DFT results

When the Ni + Ru system (two neutral atoms in free space) (lowest electronic state found, head-on collision, by centre-of-mass energy) is calculated with scalar-relativistic Hartree-Fock (remark: not checked against measurements), the distance of closest approach (at 3000 eV) is 0.4296 Å.

When the Mn + Ag system (two neutral atoms in free space) (lowest electronic state found, head-on collision, by centre-of-mass energy) is calculated with scalar-relativistic CCSD(T) (remark: not checked against measurements), the distance of closest approach (at 1 eV) is 1.991 Å, the distance of closest approach (at 3 eV) is 1.842 Å, the distance of closest approach (at 10 eV) is 1.606 Å, the distance of closest approach (at 30 eV) is 1.353 Å, the distance of closest approach (at 100 eV) is 1.058 Å and the distance of closest approach (at 300 eV) is 0.820 Å.

When the Ru + Re system (two neutral atoms in free space) (lowest electronic state found, head-on collision, by centre-of-mass energy) is calculated with scalar-relativistic Hartree-Fock (remark: not checked against measurements; lacks spin-orbit coupling, which matters here), the distance of closest approach (at 10 eV) is 1.677 Å, the distance of closest approach (at 30 eV) is 1.412 Å and the distance of closest approach (at 100 eV) is 1.169 Å.

We ran scalar-relativistic MP2 on the Se + Re system (two neutral atoms in free space) (lowest electronic state found, head-on collision, by centre-of-mass energy) (remark: not checked against measurements; lacks spin-orbit coupling, which matters here) and found that its distance of closest approach (at 1 eV) is 1.805 Å, its distance of closest approach (at 3 eV) is 1.734 Å, its distance of closest approach (at 10 eV) is 1.594 Å, its distance of closest approach (at 30 eV) is 1.405 Å, its distance of closest approach (at 100 eV) is 1.152 Å and its distance of closest approach (at 300 eV) is 0.913 Å.

We ran scalar-relativistic ωB97M-V on the Sr + Xe system (two neutral atoms in free space) (lowest electronic state found, head-on collision, by centre-of-mass energy) (remark: not checked against measurements) and found that its distance of closest approach (at 1 eV) is 2.845 Å, its distance of closest approach (at 3 eV) is 2.446 Å, its distance of closest approach (at 10 eV) is 2.043 Å, its distance of closest approach (at 30 eV) is 1.683 Å, its distance of closest approach (at 100 eV) is 1.295 Å and its distance of closest approach (at 300 eV) is 0.975 Å.

We ran scalar-relativistic r²SCAN on an isolated pair of neutral Be and Ga atoms (lowest electronic state found, head-on collision, by centre-of-mass energy) (remark: not checked against measurements) and found that its distance of closest approach (at 1000 eV) is 0.3023 Å and its distance of closest approach (at 3000 eV) is 0.1835 Å.

We ran scalar-relativistic ωB97M-V on the Sb + Cs system (two neutral atoms in free space) (lowest electronic state found, head-on collision, by centre-of-mass energy) (remark: not checked against measurements) and found that its distance of closest approach (at 1 eV) is 2.471 Å, its distance of closest approach (at 3 eV) is 2.245 Å, its distance of closest approach (at 10 eV) is 1.950 Å, its distance of closest approach (at 30 eV) is 1.653 Å, its distance of closest approach (at 100 eV) is 1.312 Å and its distance of closest approach (at 300 eV) is 1.022 Å.

When an isolated pair of neutral Br and I atoms (lowest electronic state found, head-on collision, by centre-of-mass energy) is calculated with scalar-relativistic r²SCAN (remark: not checked against measurements), the distance of closest approach (at 1000 eV) is 0.685 Å and the distance of closest approach (at 3000 eV) is 0.4806 Å.

When an isolated pair of neutral F and Tc atoms (lowest electronic state found, head-on collision, by centre-of-mass energy) is calculated with scalar-relativistic PBE0 (remark: not checked against measurements), the distance of closest approach (at 1000 eV) is 0.4579 Å and the distance of closest approach (at 3000 eV) is 0.2994 Å.

We ran scalar-relativistic CCSD(T) on the Ti + Ga system (two neutral atoms in free space) (lowest electronic state found, head-on collision, by centre-of-mass energy) (remark: not checked against measurements) and found that its distance of closest approach (at 1000 eV) is 0.525 Å and its distance of closest approach (at 3000 eV) is 0.3643 Å.

We ran scalar-relativistic PBE0 on the W + Au system (two neutral atoms in free space) (lowest electronic state found, head-on collision, by centre-of-mass energy) (remark: not checked against measurements) and found that its distance of closest approach (at 1000 eV) is 0.773 Å and its distance of closest approach (at 3000 eV) is 0.586 Å.

We ran scalar-relativistic CCSD(T) on an isolated pair of neutral Be and S atoms (lowest electronic state found, head-on collision, by centre-of-mass energy) (remark: not checked against measurements) and found that its distance of closest approach (at 1 eV) is 1.338 Å, its distance of closest approach (at 3 eV) is 1.276 Å, its distance of closest approach (at 10 eV) is 1.137 Å, its distance of closest approach (at 30 eV) is 0.926 Å, its distance of closest approach (at 100 eV) is 0.633 Å and its distance of closest approach (at 300 eV) is 0.433 Å.

We ran scalar-relativistic ωB97M-V on the Sc + Cu system (two neutral atoms in free space) (lowest electronic state found, head-on collision, by centre-of-mass energy) (remark: not checked against measurements) and found that its distance of closest approach (at 1000 eV) is 0.514 Å and its distance of closest approach (at 3000 eV) is 0.3488 Å.

We ran scalar-relativistic LDA on the Na + Nb system (two neutral atoms in free space) (lowest electronic state found, head-on collision, by centre-of-mass energy) (remark: not checked against measurements) and found that its distance of closest approach (at 1000 eV) is 0.4854 Å and its distance of closest approach (at 3000 eV) is 0.3173 Å.

When the Li + Ar system (two neutral atoms in free space) (lowest electronic state found, head-on collision, by centre-of-mass energy) is calculated with scalar-relativistic MP2 (remark: not checked against measurements), the distance of closest approach (at 1 eV) is 1.824 Å, the distance of closest approach (at 3 eV) is 1.543 Å, the distance of closest approach (at 10 eV) is 1.246 Å, the distance of closest approach (at 30 eV) is 0.961 Å, the distance of closest approach (at 100 eV) is 0.625 Å and the distance of closest approach (at 300 eV) is 0.4128 Å.

We ran scalar-relativistic ωB97M-V on the Kr + Ag system (two neutral atoms in free space) (lowest electronic state found, head-on collision, by centre-of-mass energy) (remark: not checked against measurements) and found that its distance of closest approach (at 1 eV) is 2.306 Å, its distance of closest approach (at 3 eV) is 2.017 Å, its distance of closest approach (at 10 eV) is 1.713 Å, its distance of closest approach (at 30 eV) is 1.440 Å, its distance of closest approach (at 100 eV) is 1.149 Å and its distance of closest approach (at 300 eV) is 0.911 Å.